optB88-vdW//rev-vdW-DF2 run on MoF5 on Mo(110) with 7.1 preadsorbed F atoms per nm², surface cell area 1.12 nm² (remark: a rough estimate, and no saddle; the path's top lies elsewhere) finished: ΔE_pen of the molecule through the layer, relative to the free gas-phase molecule = 0.03 eV
DFT-HSE06 run on 4H-SiC (P63mc), Al migration by the vacancy mechanism, path: the lowest for long-range travel within one plane, on Si's site, paired with a vacancy of Si, charge -1 (remark: a rival form or path lies close; the pair may not be bound; the supercell may bias an open shell's anisotropy; not checked against measurements) finished: biaxial strain sensitivity of the activation energy for migration, (001) plane, tension positive = -322 meV/%, (∂Em/∂ε)_min over orientations, uniaxial stress along [100], tension positive = -192 meV/%, upper limit over orientations of the slope of hopping barrier versus tensile strain, uniaxial loading along [100] = -21 meV/%
r2SCAN+rVV10 run on SiH2(NEt2)2 adsorbed on bare Ge(100), with buckled dimers (p(2×2)), non-dissociative adsorption, θ = 0.39 nm⁻² finished: shortest N_ads–Ge_surf bond distance = 2.13 Å, largest-magnitude change in Si-N bond length on adsorption (signed) = 0.133 Å, largest-magnitude change in C-N bond length on adsorption (signed) = 0.046 Å, largest-magnitude change in Si-H bond length on adsorption (signed) = -0.016 Å
DFT-HSE06 run on monoclinic hafnium dioxide, Li_Hf, N↑ − N↓ equivalent to 3 μB at q = +2 and 2 μB at q = +1 (remark: the same atoms are lower as another defect; the spin is unsure; the host also self-traps holes; such energies were too low in their lab check) finished: vertical absorption energy for exciting a valence band electron to the defect at charge +2 = 1.51 eV
DFT-r2SCAN run on Cu (copper) (Fm-3m, cubic), decohesion at a (111) layer of iron atoms substituting for copper, 4.52 Fe atoms/nm² (1 per 4 primitive surface cells), charge-neutral supercell, cleaved between atomic layers 2.06 Å apart finished: decohesion stress at 2.2 Å opening without atomic relaxation = 4.16 GPa
HSE06+rVV10 on r2SCAN+rVV10 geometries run on one Sb atom on unsupported monolayer 1H-MoS2 with a 21.8° tilt boundary of pentagon-heptagon pairs, Mo-Mo bonded, as adsorbed, periodic sheet model with 120 atoms (remark: the cell has a second, opposite boundary) finished: E_HOMO − E_vac (atom side) = -5.68 eV, LUMO energy relative to the vacuum level on the atom's side = -4.94 eV
ωB97M-V without VV10//ωB97X-D3(BJ) run on gaseous FeBr2(CO), name: dibromo(carbonyl)iron finished: μ_tot = 3.04 D
one-shot HSE06 on r2SCAN+rVV10 orbitals and geometries run on a free-standing (111) film of 5 cation layers cut from monoclinic (P21/c) ZrO2, with 3 NH3 taken up on each face per 49 Å² cell (remark: not checked against measurements) finished: surface energy (mean of both faces, relative to the crystal and free NH3 at 0 K) = 0.45 J m-2, ΔE vs. bulk m-phase (P21/c) and free NH3 at 0 K = 140.1 meV per cation, integral adsorption energy per NH3, starting from the uncovered film (negative for exothermic uptake) = -0.810 eV
transition-state theory on CCSD(T)//PBE0-D3(BJ) run on gas-phase reaction SnH3(NEtMe) → SnH4 + MeN=CHMe (remark: not checked against measurements) finished: log10 of the first-order rate coefficient at the high-pressure limit, in s⁻¹, at 200 °C = -15.3, log10 of the first-order rate coefficient at the high-pressure limit, in s⁻¹, at 300 °C = -10.3, log10 of the first-order rate coefficient at the high-pressure limit, in s⁻¹, at 400 °C = -6.8
harmonic transition-state theory on rev-vdW-DF2 run on splitting of chemisorbed COH into adsorbed CO and a hydrogen adatom on Al-terminated Al3Ti(110) (remark: this method missed its lab check on barriers) finished: base-10 logarithm of the forward reaction rate constant in s⁻¹ at 200 °C = 7.2, base-10 logarithm of the forward reaction rate constant in s⁻¹ at 300 °C = 8.2, base-10 logarithm of the forward reaction rate constant in s⁻¹ at 400 °C = 8.9, log₁₀(k_−1/s⁻¹), reverse step, per site with θ = 1 for each reacting adsorbate, T = 300 °C = -0.1
LAK on r2SCAN geometries run on non-crystalline In–Ga–Zn oxide with [In]:[Ga]:[Zn] = 1:3:2, Zn atom (neighbours O at 2.02, 2.07, 2.12, 2.12 and 2.15 Å; nearest metal Zn at 3.02 Å; 4.41 Å from the defect) at interstitial H (charge 0; as H on metal; nearest metals Zn at 1.6 Å, Ga at 2.5 Å, Zn at 2.8 Å, Ga at 3.0 Å and In at 3.2 Å) (remark: a learned potential made the glass; the structure isn't a minimum in HSE06; the isotropic part lacks core polarization; this form is never the stable one in HSE06) finished: ⁶⁷Zn isotropic hyperfine parameter A_iso = -5.3 MHz, zinc-67 principal hyperfine parameter A of smallest magnitude = -4.7 MHz, intermediate-magnitude principal value of the ⁶⁷Zn hyperfine tensor = -5.2 MHz, ⁶⁷Zn HFC tensor principal value of greatest magnitude = -6.1 MHz
DFT-r2SCAN run on InGaZnO4 (amorphous), H atom (neighbours Zn at 1.65 Å (which has 4 O), Zn at 2.11 Å (3 O), In at 2.25 Å (3 O); nearest O at 2.65 and 2.71 Å) at an O vacancy holding one H (charge 0; as H on metal; the missing O was bonded to 1 In and 3 Zn; nearest metals In at 1.6 Å, Zn at 2.2 Å, Zn at 2.3 Å, Zn at 3.0 Å and In at 3.2 Å) (remark: not checked against measurements; a learned potential made the glass; it may ionize in a larger cell; this form is never the stable one in HSE06) finished: A_iso(¹H) = 165 MHz, ¹H A-tensor principal value (smallest by absolute value) = 157 MHz, A_mid(¹H) (hyperfine principal value of intermediate magnitude) = 158 MHz, ¹H hyperfine coupling tensor principal component (largest in magnitude) = 179 MHz
rev-vdW-DF2//r2SCAN+rVV10 run on GaBr3 on hydroxylated α-Al2O3(0001) with 15.3 bridging OH per nm², non-dissociative adsorption, θ = 0.73 nm⁻² (remark: not checked against measurements; counts from the monomer, though the vapour can be largely dimers) finished: adsorption energy (negative if bound) = -1.74 eV
ωB97M-V//r2SCAN+rVV10 run on H-terminated Si(110) (one H per top-layer Si atom), reaction Si-H* + BuSH → Si-SBu* + H2 (BuSH = butanethiol), 1.25 nm² supercell (remark: r2SCAN+rVV10 missed its lab check on barriers) finished: ETS − EIS, with the adsorbed state as initial state (IS) = 2.15 eV, transition-state level, with the zero of energy at the separated reactants = 1.68 eV
DFT-r2SCAN run on Os (osmium) (P63/mmc, hexagonal), vacancy-assisted Co migration, substitutional on the Os site, paired with V_Os finished: q_Bader(Co) at the transition state = 0.22 e, μ(Co) at the transition state = 1.13 μB, defect relaxation volume in the saddle-point configuration = -4.5 Å3, minimum Co-Os distance at the transition state = 2.40 Å
rev-vdW-DF2//r2SCAN+rVV10 run on clean Ni(100) surface after uptake of 1.0 N atoms/nm², removal of one surface atom as Ni(g), 0.96 nm² surface cell (remark: not checked against measurements; an upper bound; its electronic state is in doubt) finished: energy cost of removal at the easiest site found, with any ligands abstracted from the surface = 5.68 eV
RPBE//r2SCAN+rVV10 run on fluorinated (111)-oriented slab of bixbyite Y2O3 with 3.1 × 10¹⁴ fluorine atoms per cm², reaction Y(acac)* + F* + Sn(acac)2(g) → Y(acac)2* + SnF(acac)(g) at a top Y atom (originally bonded to 3 O and 3 F), 1.94 nm² surface cell (remark: not checked against measurements; a state may be metastable) finished: reaction energy of the ligand uptake step = 0.91 eV
transition-state theory on r2SCAN+rVV10 run on clean Co(0001) surface, isopropoxodimethylaluminium adsorbed, 0.84 nm² supercell finished: molecular desorption activation energy from the local Arrhenius slope at 250 °C = 1.83 eV, log10 of the desorption prefactor of the molecularly adsorbed species in s⁻¹ at 250 °C = 18.4, log10(k_des/s⁻¹) for molecular desorption at 150 °C = -3.4, log10(k_des/s⁻¹) for molecular desorption at 250 °C = 0.8, log10(k_des/s⁻¹) for molecular desorption at 350 °C = 3.6, log10(k_des/s⁻¹) for molecular desorption at 450 °C = 5.6
r2SCAN+rVV10 run on amorphous Ta2O5 with 4.7 OH/nm², reaction HfCp(NMe2)3 → Hf(C5H5)(NMe2)2* + NMe2* (HfCp(NMe2)3 = (cyclopentadienyl)tris(dimethylamido)hafnium), 1.27 nm² supercell (remark: not checked against measurements; one patch of a glass that a learned potential made; the slab has a lower form) finished: ΔE_rxn (separated reactants → adsorbed products) = -2.01 eV
LC-ωPBE-D3(BJ)/SMD//B3LYP-D4 with no outer waters run on conversion of aqueous [Fe(H2O)6]²⁺ to [Fe(C2H4NO2)(H2O)4]⁺ with uptake of one C2H4NO2⁻ and loss of 2 H2O, ligand, in any protonation state: glycinate (remark: the same calculation in ωB97M-V/SMD missed its lab check; the method's mean absolute error on like measurements is 8.8 log units) finished: lg K for complex formation at 25 °C = 13.8
B2GP-PLYP-D3(BJ)//ωB97X-D3(BJ) run on gas-phase dissociative ionization e⁻ + Rh(MeCp)(CO) → Rh(MeCp) + CO⁺ + 2 e⁻ (remark: not checked against measurements; a ground state's spin is unsure) finished: 0 K thermochemical limit for the reaction = 16.44 eV
RPBE on r2SCAN geometries run on ZrC (Fm-3m), Ru on Zr's site, rich limits set by the pure elements or spontaneous vacancies, ignoring other compounds (remark: not checked against measurements) finished: solution energy of Ru under Zr-rich conditions, relative to bulk Ru = 3.10 eV, solution energy of Ru under C-rich conditions, relative to bulk Ru = 2.23 eV
r2SCAN+rVV10 run on clean Ir(100) surface after uptake of 20.4 H atoms/nm², removal of one surface atom as Ir(g), 1.18 nm² surface cell (remark: not checked against measurements; an upper bound) finished: energy cost of removal at the easiest site found, with any ligands abstracted from the surface = 8.84 eV
harmonic transition-state theory on rev-vdW-DF2 run on the reaction Ru(cyclo[CCHCHCHCH])* → Ru* + cyclo[CCHCHCHCH]* on Ru(0001) (remark: this method missed its lab check on barriers) finished: base-10 logarithm of the forward reaction rate constant in s⁻¹ at 200 °C = 4.9, base-10 logarithm of the forward reaction rate constant in s⁻¹ at 300 °C = 6.3, base-10 logarithm of the forward reaction rate constant in s⁻¹ at 400 °C = 7.4, log₁₀(k_−1/s⁻¹), reverse step, per site with θ = 1 for each reacting adsorbate, T = 300 °C = 9.9